First-principles data

Task: estimate the PBE result for a neutral Zn vacancy (V_{Zn}) in rhombohedral ordered Cd0.5Zn0.5Te (No. 160) (28-atom cell, from the pure elements).
Answer: ΔE_f 2.4 eV

Task: estimate the r2SCAN result for CsRbAs2O4 (Pmc21).
Answer: ΔE_f -1.7 eV per atom